| formula | space group | case | theory | remark | surface energy γ [J m⁻²] |
|---|---|---|---|---|---|
| Ba3BO4F | I4/mcm | (112) surface | DFT-r2SCAN | may be polar | 1.05 |
| (120) orthorhombic LaC2 surface | Immm, #71 | - | r²SCAN+rVV10 | - | 1.23 |
| (100) orthorhombic CsAsOF2 surface | P212121, #19 | - | DFT-r2SCAN | - | 0.16 |
| (011) monoclinic Tl2Sb2O(AsO4)2 surface | P21/c, #14 | - | DFT-r2SCAN | perhaps lowered by a distortion | 0.18 |
| Ni4Be5Si2 | P-3m1 | (11-20) surface, no spin | DFT-PBEsol | - | 2.17 |
| (10-10) rhombohedral PbMo6O12 surface | R-3, #148 | - | DFT-r2SCAN | - | 1.34 |
| (100) monoclinic Zn2GeSiAs4 surface | Pc, #7 | - | DFT-r2SCAN | - | 0.63 |
| (001) tetragonal SrNi2P2 surface | I4/mmm, #139 | no spin | DFT-r2SCAN | - | 0.92 |
| InAlTe2 | I-42d | (102) surface | r²SCAN+rVV10 | perhaps lowered by a distortion | 0.36 |
| (111) tetragonal ordered Cd0.5Zn0.5P2 surface | P41, #76 | - | DFT-r2SCAN | may be polar | 0.74 |
| Mg8Ni3Mn2O13 | P1 | (-211) surface | DFT-r2SCAN | - | 1.02 |
| (101) tetragonal Eu3Ta2O8 surface | I41/a, #88 | - | DFT-r2SCAN | - | 0.90 |